Simulation summary

formula  case  theory  remark  bond length d(Zr-O) [Å]  bond length d(Zr-N) [Å]  min. Zr-C bond distance [Å]  distance from Zr to its farthest bonded C neighbor [Å]  r(Zr_ads–O_surf) [Å]  height z (z = 0 at the top heavy atom of the adsorbate-free surface) [Å]
α-cristobalite SiO2 (101) with silanol number αOH = 4.9 nm⁻² (single silanols)  Zr atom (in C7H12NOZr; bonded to O, N and 5 C, and to O of the surface) of the adsorbed product of the step O-Zr(C5H5)(NMe2)2* + H2O → O-Zr(C5H5)(NMe2)(OH)* + HNMe2 (earlier: ZrCp(NMe2)3 binds at O-H and loses NMe2 as HNMe2), coverage 0.61 × 10¹⁴ cm⁻²  r2SCAN+rVV10  the product may have lower forms  1.97  2.05  2.53  2.55  2.00  1.4